Simulation summary

harmonic transition-state theory on rev-vdW-DF2 gives the reaction BF* + H* → HF* + B* on Rh(111) (remark: this method missed its lab check on barriers) a log10 of the forward rate constant in s⁻¹ (200 °C, per site at unit coverages) of -12.6, a log10 of the forward rate constant in s⁻¹ (300 °C, per site at unit coverages) of -8.0, a log10 of the forward rate constant in s⁻¹ (400 °C, per site at unit coverages) of -4.8 and a log10 of the backward rate constant in s⁻¹ (300 °C, per site at unit coverages) of 10.1.

harmonic transition-state theory on rev-vdW-DF2 gives the dissociation of adsorbed SiCl2I2 into adsorbed SiCl2I and adsorbed I on the Si-terminated (021) surface of C49-TiSi2 (indexed with a < c < b) (remark: this method missed its lab check on barriers) a log10 of the forward rate constant in s⁻¹ (200 °C) of 12.4, a log10 of the forward rate constant in s⁻¹ (300 °C) of 12.5, a log10 of the forward rate constant in s⁻¹ (400 °C) of 12.5 and a log10 of the reaction probability per collision from the gas (300 °C) of -0.1.

harmonic transition-state theory on RPBE//rev-vdW-DF2 predicts that the reaction CH3NH2* → CH2NH2* + H* on Ru(0001) has a log10 of the forward rate constant in s⁻¹ (200 °C) of 4.0, a log10 of the forward rate constant in s⁻¹ (300 °C) of 5.4, a log10 of the forward rate constant in s⁻¹ (400 °C) of 6.4, a log10 of the backward rate constant in s⁻¹ (300 °C, per site at unit coverages) of 6.0 and a log10 of the reaction probability per collision from the gas (300 °C) of -6.3.

harmonic transition-state theory on RPBE//rev-vdW-DF2 gives the reaction Al(C2H5)(Cp)* → Al(C2H5)* + (Cp)* on Al/Rh-terminated RhAl(110) a log10 of the forward rate constant in s⁻¹ (200 °C) of 11.4, a log10 of the forward rate constant in s⁻¹ (300 °C) of 11.8, a log10 of the forward rate constant in s⁻¹ (400 °C) of 12.1 and a log10 of the backward rate constant in s⁻¹ (300 °C, per site at unit coverages) of 8.9.

harmonic transition-state theory on rev-vdW-DF2 predicts that the reaction Al(EtCp)Cl* → Al(EtCp)* + Cl* on Al-terminated RuAl(100) (remark: this method missed its lab check on barriers) has a log10 of the forward rate constant in s⁻¹ (200 °C) of 9.0, a log10 of the forward rate constant in s⁻¹ (300 °C) of 9.7 and a log10 of the forward rate constant in s⁻¹ (400 °C) of 10.1.

harmonic transition-state theory on r2SCAN+rVV10//rev-vdW-DF2 gives the reaction Si2H6* + F* → SiH3SiH2* + HF* on Ir(111) precovered with 7.8 F per nm² (1.03 nm² cell) (remark: the same calculation in rev-vdW-DF2 missed its lab check on clean surfaces' barriers; an adsorbed state may be short-lived; only a state on top of the layer, and a chemisorbed one may have been missed; it may split as it lands; only an estimate, as no saddle converged; may be too fast, as any rise to the separated fragments isn't counted; a reactant or product has no intact minimum) a log10 of the forward rate constant in s⁻¹ (200 °C, per site at unit coverages) of 13.0, a log10 of the forward rate constant in s⁻¹ (300 °C, per site at unit coverages) of 13.1 and a log10 of the forward rate constant in s⁻¹ (400 °C, per site at unit coverages) of 13.1.

harmonic transition-state theory on optB88-vdW//rev-vdW-DF2 predicts that the reaction Al(CH3)3Cl* → Al(CH3)2Cl* + CH3* on W(110) (remark: the same calculation in rev-vdW-DF2 missed its lab check on barriers; a bond is so stretched that an adsorbate may be little more than its pieces; the barrier may be far too high, as the path may not begin at the reactant's lowest pose; the path may not begin at the reactant's pose) has a log10 of the forward rate constant in s⁻¹ (200 °C) of -0.7, a log10 of the forward rate constant in s⁻¹ (300 °C) of 1.9 and a log10 of the forward rate constant in s⁻¹ (400 °C) of 3.7.

harmonic transition-state theory on optB88-vdW//rev-vdW-DF2 gives the decomposition of surface-bound MoBr4 to surface-bound MoBr3 and bromine adatom on Mo(321) (remark: the same calculation in rev-vdW-DF2 missed its lab check on barriers; it probably has a faster way to split; further bonds break past the saddle) a log10 of the forward rate constant in s⁻¹ (200 °C) of 11.9, a log10 of the forward rate constant in s⁻¹ (300 °C) of 12.0, a log10 of the forward rate constant in s⁻¹ (400 °C) of 12.1, a log10 of the backward rate constant in s⁻¹ (300 °C, per site at unit coverages) of 9.0 and a log10 of the reaction probability per collision from the gas (300 °C) of 0.0.

harmonic transition-state theory on rev-vdW-DF2 predicts that *Al(C2H5)2F → *Al(C2H5)2 + *F on the Al/Co-terminated CoAl(110) facet (remark: this method missed its lab check on barriers; further bonds break past the saddle) has a log10 of the forward rate constant in s⁻¹ (200 °C) of 6.6, a log10 of the forward rate constant in s⁻¹ (300 °C) of 7.8, a log10 of the forward rate constant in s⁻¹ (400 °C) of 8.7, a log10 of the backward rate constant in s⁻¹ (300 °C, per site at unit coverages) of 12.5 and a log10 of the reaction probability per collision from the gas (300 °C) of 0.0.

harmonic transition-state theory on optB88-vdW//rev-vdW-DF2 gives SiHF3(ads) → SiHF2(ads) + F(ads) on NiSi(010) (Ni/Si termination, b < a < c) (remark: the same calculation in rev-vdW-DF2 missed its lab check on barriers; the saddle has no imaginary mode on a rigid slab) a log10 of the forward rate constant in s⁻¹ (200 °C) of 9.6, a log10 of the forward rate constant in s⁻¹ (300 °C) of 10.0, a log10 of the forward rate constant in s⁻¹ (400 °C) of 10.4, a log10 of the backward rate constant in s⁻¹ (300 °C, per site at unit coverages) of 5.4 and a log10 of the reaction probability per collision from the gas (300 °C) of -2.8.

harmonic transition-state theory on optB88-vdW//rev-vdW-DF2 predicts that the reaction Mo((CH3)3CN)2(N(CH3)2)* → Mo((CH3)3CN)(N(CH3)2)* + (CH3)3CN* on Mo/N-terminated β-Mo2N(001) (remark: the same calculation in rev-vdW-DF2 missed its lab check on barriers; the program warned about an electronic state; the barrier may be too low, as DFT didn't follow the whole path) has a log10 of the forward rate constant in s⁻¹ (200 °C) of 1.9, a log10 of the forward rate constant in s⁻¹ (300 °C) of 3.9, a log10 of the forward rate constant in s⁻¹ (400 °C) of 5.3 and a log10 of the backward rate constant in s⁻¹ (300 °C, per site at unit coverages) of 2.5.

harmonic transition-state theory on RPBE//rev-vdW-DF2 gives H atom transfer from adsorbed CH3C(CH)CH3 to the Al-terminated Al3Ti(110) surface, leaving CH3C(C)CH3* a log10 of the forward rate constant in s⁻¹ (200 °C) of 8.4, a log10 of the forward rate constant in s⁻¹ (300 °C) of 9.2, a log10 of the forward rate constant in s⁻¹ (400 °C) of 9.8 and a log10 of the backward rate constant in s⁻¹ (300 °C, per site at unit coverages) of 11.9.

harmonic transition-state theory on rev-vdW-DF2 gives the elementary step CH3CHCH2* → CH3CHCH* + H* on the Ru/Si-terminated (110) surface of RuSi in the CsCl structure type (remark: this method missed its lab check on barriers) a log10 of the forward rate constant in s⁻¹ (200 °C) of 5.6, a log10 of the forward rate constant in s⁻¹ (300 °C) of 6.9, a log10 of the forward rate constant in s⁻¹ (400 °C) of 7.8, a log10 of the backward rate constant in s⁻¹ (300 °C, per site at unit coverages) of 7.8 and a log10 of the reaction probability per collision from the gas (300 °C) of -2.8.

harmonic transition-state theory on optB88-vdW//rev-vdW-DF2 gives the reaction CH3CH* + O* → CH2CH* + OH* on Co(0001) (remark: the same calculation in rev-vdW-DF2 missed its lab check on barriers) a log10 of the forward rate constant in s⁻¹ (200 °C, per site at unit coverages) of 0.4, a log10 of the forward rate constant in s⁻¹ (300 °C, per site at unit coverages) of 2.5, a log10 of the forward rate constant in s⁻¹ (400 °C, per site at unit coverages) of 4.0 and a log10 of the backward rate constant in s⁻¹ (300 °C, per site at unit coverages) of 4.4.

harmonic transition-state theory on r2SCAN+rVV10//rev-vdW-DF2 gives the surface step Ta(CH3)3Cl2* + H* ⟶ Ta(CH3)2Cl2* + CH4* on TaSi2(10-12) terminated by Si (remark: the same calculation in rev-vdW-DF2 missed its lab check on barriers) a log10 of the forward rate constant in s⁻¹ (200 °C, per site at unit coverages) of 3.2, a log10 of the forward rate constant in s⁻¹ (300 °C, per site at unit coverages) of 5.0 and a log10 of the forward rate constant in s⁻¹ (400 °C, per site at unit coverages) of 6.3.

harmonic transition-state theory on RPBE//rev-vdW-DF2 gives the decomposition of surface-bound SiH2Cl2 to surface-bound SiH2Cl and chlorine adatom on Cu(111) (remark: the reactant is unbound in this method, so this means little) a log10 of the forward rate constant in s⁻¹ (200 °C) of 7.1, a log10 of the forward rate constant in s⁻¹ (300 °C) of 8.1 and a log10 of the forward rate constant in s⁻¹ (400 °C) of 8.8.